[HSE06 on r2SCAN geometries] a-InGaZnO4 model prepared by cooling at 3 K/ps, O atom (bonded to 2 In and 1 Ga; to 3 In and 1 Ga without the defect; 3.45 Å from the defect) at an O vacancy (charge 0; the missing O was bonded to 3 In; nearest metals In at 1.7 Å, In at 2.1 Å, In at 2.4 Å, Ga at 2.9 Å and Ga at 3.5 Å) (remark: such values missed their lab check; a learned potential made the glass): quadrupole coupling C_Q of ¹⁷O = 3.45 MHz
[r²SCAN] amorphous Ga-Zn oxide (Ga:Zn = 1:5), O atom (bonded to 4 Zn; 3.53 Å from the defect) at an O vacancy (charge +2; the missing O was bonded to 4 Zn; nearest metals Zn at 2.4 Å, Zn at 2.5 Å, Zn at 2.5 Å, Zn at 2.7 Å and Zn at 3.6 Å) (remark: such values missed their lab check; a learned potential made the glass): quadrupole coupling C_Q of ¹⁷O = 2.55 MHz, field-gradient asymmetry η = 0.54